First-principles data

harmonic transition-state theory on rev-vdW-DF2 run on reaction ScCp2Cl* → Sc(cyclo[CCHCHCHCH])CpCl* + H* on Al/Sc-terminated Al3Sc(111) precovered with 6.9 CH3 per nm², supercell area of 2.03 nm² (remark: this method missed its lab check on clean surfaces' barriers; the barrier may be far too high, as the path may not begin at the reactant's lowest pose; the surface itself rearranges; the layer rearranges into a higher form than its reference, and a lower one may exist; may be too fast, as any rise to the separated fragments isn't counted) finished: log10(kf/s⁻¹) at 200 °C = -4.9, log10(kf/s⁻¹) at 300 °C = -1.8, log10(kf/s⁻¹) at 400 °C = 0.4, log10(sr) at 300 °C, with sr the reactive sticking coefficient without blocking by the layer = -13.5
DFT (r2SCAN) run on amorphous oxide of In and Zn in the atomic ratio 1:5, O atom (bonded to 1 In and 3 Zn; 3.76 Å from the defect) at an O vacancy (charge 0; the missing O was bonded to 1 In and 3 Zn; nearest metals Zn at 1.7 Å, Zn at 1.9 Å, Zn at 2.0 Å, In at 2.6 Å and Zn at 3.1 Å) (remark: such values missed their lab check; a learned potential made the glass; it may ionize in a larger cell) finished: ¹⁷O quadrupole coupling C_Q (eQV_zz/h) = -1.16 MHz, asymmetry ηQ of the quadrupole coupling tensor = 0.85
hybrid DFT (HSE06) run on h-BN (space group P63/mmc), O incorporated on the N sublattice complexed with Si incorporated on the B sublattice, at the measured lattice, charge +1, spin 1/2, about Cs symmetry, nucleus: N with 3 B at 1.45 to 1.46 Å, 2.91 Å from the atom with the most spin finished: ¹⁴N isotropic hyperfine coupling constant = 17.0 MHz, ¹⁴N anisotropic hyperfine constant b (A∥ = a + 2b) = 5.15 MHz, ¹⁴N NQCC = 0.11 MHz, asymmetry of the EFG tensor = 0.16, Voronoi spin population of the atom = 0.103 electrons, Ns↑ − Ns↓ in the atom's PAW sphere = 0.007 electrons
G0W0@ωB97X-D3(BJ)//ωB97X-D3(BJ) run on gaseous Zn(OH)(hfac), name: (hexafluoroacetylacetonato)(hydroxo)zinc (remark: not checked against measurements) finished: binding energy of occupied level 20, counted from the highest, with levels of like energy grouped = 18.8 eV, binding energy of occupied level 21, counted from the highest, with levels of like energy grouped = 19.2 eV, binding energy of occupied level 22, counted from the highest, with levels of like energy grouped = 19.4 eV, binding energy of occupied level 23, counted from the highest, with levels of like energy grouped = 20.9 eV, binding energy of occupied level 24, counted from the highest, with levels of like energy grouped = 21.6 eV, binding energy of occupied level 25, counted from the highest, with levels of like energy grouped = 22.6 eV
HSE06-D3(BJ)//r2SCAN+rVV10 run on β-Si3N4(0001) (NH2: 6.0/nm², NH: 6.0/nm²), reaction N-H* + N-Ga(NH2)2* → (N)2Ga(NH2)* + NH3 (condensation; following N-H* + GaMe3 → N-GaMe2* + CH4 and then N-GaMe2* + NH3 → N-GaMe(NH2)* + CH4 and then N-GaMe(NH2)* + NH3 → N-Ga(NH2)2* + CH4; the grafted Ga is bonded to one N and one NH2 of the surface), cell area 1.50 nm² (remark: the saddle covers only part of the step) finished: calculated E_gap (thin slab, incl. surface states, TS) = 3.62 eV
optB88-vdW on rev-vdW-DF2 geometries run on bare (110) surface of NiAl, ordered monolayer of the carboxylic acid C12H25NO2 (R-COOH → RCOO* + ½ H2, R = 11-aminoundecyl), molecular coverage 4.33 nm⁻², 1 per periodic cell (remark: not checked against measurements) finished: average reaction energy per adsorbate (uncoated surface and gas as reference, negative = favourable) = -3.06 eV
DFT (r2SCAN) run on a-InGaZnO (In:Ga:Zn = 1:3:6), O atom (neighbours Ga at 1.93 Å (which has 3 O), Zn at 1.98 Å (4 O), Zn at 2.02 Å (4 O), Zn at 2.05 Å (4 O); 3.9 Å from the defect) at an O vacancy holding one H (charge -1; as H on metal; the missing O was bonded to 1 Ga and 3 Zn; nearest metals Ga at 1.8 Å, Zn at 2.0 Å, Zn at 2.0 Å, Zn at 2.6 Å and In at 3.3 Å) (remark: such values missed their lab check; a learned potential made the glass; it may ionize in a larger cell; metals trap two of the electrons, and in HSE06 such forms are almost never as stable as charge +1) finished: ¹⁷O quadrupole coupling C_Q (eQV_zz/h) = 1.66 MHz, asymmetry ηQ of the quadrupole coupling tensor = 0.59
BEEF-vdW on rev-vdW-DF2 geometries run on bare Al(111), ordered monolayer of the phosphonic acid C11H23O3P (R-PO(OH)2 → RPO3H* + ½ H2, R = undec-10-enyl), 4.15 molecules per nm², 2 per cell (remark: not checked against measurements; a thicker slab binds a little more weakly) finished: average reaction energy per adsorbate (uncoated surface and gas as reference, negative = favourable) = -2.87 eV
LAK ΔSCF on r2SCAN geometries run on amorphous oxide of In and Ga in the atomic ratio 1:1, In atom (neighbours O at 2.06, 2.09, 2.17, 2.17 and 2.23 Å; nearest metal In at 3.09 Å; 2.61 Å from the defect) at an O vacancy (charge +2; the missing O was bonded to 3 In and 1 Ga; nearest metals In at 2.4 Å, In at 2.4 Å, Ga at 2.5 Å, In at 2.6 Å and Ga at 3.1 Å) (remark: not checked against measurements; a learned potential made the glass; includes a lasting rearrangement of the glass; without the cell's charged background, about 0.2 eV higher per unit of positive charge) finished: In 3d core-level binding energy shift relative to the In average in the defect-free film = 0.23 eV
DFT (r2SCAN) run on nitrogen-vacancy–hydrogen complex near the interface of Al2O3-capped GaN(0001), 4.1 Å inside GaN from interface 1, Al2O3/GaN on the (0001) Ga face (remark: one site in one model; not checked against measurements) finished: dissociation energy for release of a free H atom, defect charge q = +1 in both initial and final states = 1.53 eV, dissociation energy for release of a free H atom, defect charge q = 0 in both initial and final states = 2.40 eV, BE w.r.t. free H atom (positive = bound, EF at GaN CB edge) = 2.40 eV
hybrid DFT (HSE06) run on Si3N4/GaN stack with interfaces on the polar GaN faces, Ga atom (bonded to 3 N at 1.96 to 2.09 Å and 1 Ga at 2.65 Å; 1.8 Å from the defect's centre; 6.2 Å into the GaN from the interface at the Ga face (0001) of GaN) at an N vacancy (charge -1; 6.0 Å into the GaN from the interface at the N face (000-1) of GaN) in a stack (remark: one small model of the interface) finished: IAO atomic charge of gallium in the electronic ground state = 0.56 e
G0W0@ωB97X-D3(BJ)//ωB97X-D3(BJ) run on gaseous BMe2(OAc), name: (acetato)dimethylborane finished: binding energy of occupied level 13, counted from the highest, with levels of like energy grouped = 19.5 eV
r2SCAN+rVV10 on r2SCAN geometries run on interstitial Mo in amorphous MgSiO3, charge state +1, EF at midgap, averaged over the lowest-energy site of each cell (remark: not checked against measurements; a learned potential made the glass; the glass settled further in some cells) finished: heat of solution relative to bulk Mo = 2.91 eV, solution energy with a gas-phase Mo atom as reference = -3.08 eV
r2SCAN on HSE06 geometries run on HfZrO4 (space group Pc), Sr on Hf's site next to Ta on Hf's site, polar orthorhombic phase, Hf and Zr in alternate (001) planes, charge -2, spin 1/2, about C1 symmetry, nucleus: Sr with 8 O at 2.26 to 3.08 Å, part of the defect, 3.52 Å from the atom with the most spin (remark: the isotropic part lacks core polarization) finished: isotropic hyperfine interaction constant A_iso for ⁸⁷Sr = 0.36 MHz, b(⁸⁷Sr) (hyperfine convention A∥ = a + 2b) = -0.03 MHz
LAK on r2SCAN geometries run on a-InGaZnO (In:Ga:Zn = 2:1:1), In atom (neighbours O at 2.08, 2.10, 2.12 and 2.38 Å; nearest metal Ga at 3.13 Å; 1.92 Å from the defect) with the most spin in its sphere at an O vacancy with one H 2.3 Å away (charge 0; as H on metal; the missing O was bonded to 4 In; the metals nearest to the vacant site are In at 1.9 Å, In at 2.3 Å, In at 2.6 Å, In at 2.8 Å and In at 3.5 Å) (remark: not checked against measurements; a learned potential made the glass; the isotropic part lacks core polarization; this form is never the stable one in HSE06) finished: isotropic part of the ¹¹⁵In hyperfine tensor = 3285 MHz, smallest-magnitude principal value of the ¹¹⁵In hyperfine tensor = 3190 MHz, intermediate-magnitude principal value of the ¹¹⁵In hyperfine tensor = 3194 MHz, principal value of A(¹¹⁵In) with the largest magnitude = 3470 MHz
LAK with a full core hole on r2SCAN geometries run on a-InGaZnO (In:Ga:Zn = 1:4:1), mean spectrum of 8 random O atoms, quenched structure 3, no defects, broadening of 1 eV, energy axis shifted so the ZnO peak matches experiment (remark: such values missed their lab check; a learned potential made the glass) finished: X-ray absorption onset E_onset at the O K edge (0.25 Mb criterion) = 532.27 eV, centroid energy of the O K-edge absorption spectrum between 528 and 548 eV = 538.75 eV, energy position of peak 1 of 2 in the O K-edge X-ray absorption near-edge structure = 535.3 eV, O K-edge absorption peak energy (2nd of 2 peaks) = 538.3 eV